r²SCAN run on NbTiO4 [I-4m2] finished: density of states within about 0.2 eV of the Fermi energy = 0.435 states/eV per atom, spin polarization near EF = 79.76 %, largest single-site spin moment (m_max) = 0.513 μ_B
GGA-PBE run on MnDy4Mg [F-43m] finished: E_form = 0.03 eV per atom
DFT-LDA run on Ga4ISe2S [Cm] (remark: doubtful: it relaxed to a cell whose proportions differ from the given one's by over 8%) finished: V/N = 23.8 Å³/atom
SevenNet-0 (machine-learned potential) run on Ga2PSb [P3m1], +2% biaxial strain in the (0001) plane finished: strain energy = 4.860 meV per atom, average in-plane normal stress (+ tensile, − compressive) = 1.497 GPa
GGA-PBE run on β-Lu2Si2O7, using the In2Si2O7 cell parameters (remark: doubtful) finished: hole effective mass mh* harmonically averaged over directions = 3.008 m_e
RPBE run on Na2TeO3 [Pma2], +1.5% axial strain in the [100] direction finished: hole effective mass mh* harmonically averaged over directions = 1.855 m_e
rev-vdW-DF2 run on WMo2TiTe8 [Pmm2], under biaxial strain of +3% in the (010) plane finished: density of states within about 0.4 eV of the Fermi energy = 0.401 states/eV per atom, strain energy = 17.46 meV per atom, average in-plane normal stress (+ tensile, − compressive) = 3.665 GPa
PET-OMat-S (machine-learned potential) run on Pd2Co3Fe5 [P4/mmm] (remark: without LO-TO splitting) finished: maximum zone-center phonon frequency (no LO-TO splitting) = 263 1/cm